orthorhombic K2LiP (#63)
functional: r2SCAN+SOC
spin splitting of the valence band: 0.00 meV
valence-band linear Rashba/Dresselhaus spin-splitting coefficient: 0.00 eV Å
spin-orbit-induced spin splitting in the conduction band: 0.00 meV
spin-splitting parameter α of the conduction band: 0.00 eV Å

monoclinic ordered Mg0.5Zn0.5Te (#8)
functional: r2SCAN+SOC
spin splitting of the valence band: 0.00 meV
valence-band linear Rashba/Dresselhaus spin-splitting coefficient: 0.12 eV Å
spin-orbit-induced spin splitting in the conduction band: 0.00 meV
spin-splitting parameter α of the conduction band: 0.10 eV Å

hexagonal Ba4Cl6O (#186)
functional: r2SCAN+SOC
spin splitting of the valence band: 0.00 meV
spin-orbit-induced spin splitting in the conduction band: 0.00 meV

rhombohedral C34CoO4 (#166)
functional: r2SCAN+SOC
spin splitting of the valence band: 0.00 meV
valence-band linear Rashba/Dresselhaus spin-splitting coefficient: 0.00 eV Å
spin-orbit-induced spin splitting in the conduction band: 0.00 meV
spin-splitting parameter α of the conduction band: 0.00 eV Å

monoclinic Bi3Cr2O12Sc (#15)
functional: r2SCAN+SOC
spin splitting of the valence band: 0.00 meV
valence-band linear Rashba/Dresselhaus spin-splitting coefficient: 0.00 eV Å
spin-orbit-induced spin splitting in the conduction band: 0.00 meV
spin-splitting parameter α of the conduction band: 0.00 eV Å

Na1.5Li1.5AlF6 garnet
functional: r2SCAN+SOC
spin splitting of the valence band: 0.00 meV
valence-band linear Rashba/Dresselhaus spin-splitting coefficient: 0.00 eV Å
spin-orbit-induced spin splitting in the conduction band: 0.00 meV
spin-splitting parameter α of the conduction band: 0.00 eV Å

monoclinic AgGa5Te8 (#5)
functional: r2SCAN+SOC
spin splitting of the valence band: 1 meV
valence-band linear Rashba/Dresselhaus spin-splitting coefficient: 0.21 eV Å
spin-orbit-induced spin splitting in the conduction band: 3 meV
spin-splitting parameter α of the conduction band: 0.40 eV Å

orthorhombic As3Ga5Se3 (#25)
functional: r2SCAN+SOC
spin splitting of the valence band: 0.00 meV
valence-band linear Rashba/Dresselhaus spin-splitting coefficient: 0.05 eV Å
spin-orbit-induced spin splitting in the conduction band: 0.00 meV

orthorhombic S4Tl2U (#55)
functional: r2SCAN+SOC
spin splitting of the valence band: 0.00 meV
valence-band linear Rashba/Dresselhaus spin-splitting coefficient: 0.00 eV Å
spin-orbit-induced spin splitting in the conduction band: 0.00 meV
spin-splitting parameter α of the conduction band: 0.00 eV Å

orthorhombic AtGaGe (#63)
functional: r2SCAN+SOC
spin splitting of the valence band: 0.00 meV
valence-band linear Rashba/Dresselhaus spin-splitting coefficient: 0.00 eV Å
spin-orbit-induced spin splitting in the conduction band: 0.00 meV
spin-splitting parameter α of the conduction band: 0.00 eV Å

LaBS3 (P21/m)
functional: r2SCAN+SOC
spin splitting of the valence band: 0.00 meV
valence-band linear Rashba/Dresselhaus spin-splitting coefficient: 0.00 eV Å
spin-orbit-induced spin splitting in the conduction band: 0.00 meV
spin-splitting parameter α of the conduction band: 0.00 eV Å

orthorhombic Cs2F4OSe (#63)
functional: r2SCAN+SOC
spin splitting of the valence band: 0.00 meV
valence-band linear Rashba/Dresselhaus spin-splitting coefficient: 0.00 eV Å
spin-orbit-induced spin splitting in the conduction band: 0.00 meV
spin-splitting parameter α of the conduction band: 0.00 eV Å

rhombohedral HSrTe (#160)
functional: r2SCAN+SOC
spin splitting of the valence band: 0.00 meV
spin-orbit-induced spin splitting in the conduction band: 0.00 meV
spin-splitting parameter α of the conduction band: 0.10 eV Å

tetragonal Hf3O10Sr4 (#139)
functional: r2SCAN+SOC
spin splitting of the valence band: 0.00 meV
valence-band linear Rashba/Dresselhaus spin-splitting coefficient: 0.00 eV Å
spin-orbit-induced spin splitting in the conduction band: 0.00 meV
spin-splitting parameter α of the conduction band: 0.00 eV Å

orthorhombic Cs2F8U (#44)
functional: r2SCAN+SOC
spin splitting of the valence band: 0.00 meV
spin-orbit-induced spin splitting in the conduction band: 8 meV

Cs2NaAs (P63/mmc)
functional: r2SCAN+SOC
spin splitting of the valence band: 0.00 meV
valence-band linear Rashba/Dresselhaus spin-splitting coefficient: 0.00 eV Å
spin-orbit-induced spin splitting in the conduction band: 0.00 meV
spin-splitting parameter α of the conduction band: 0.00 eV Å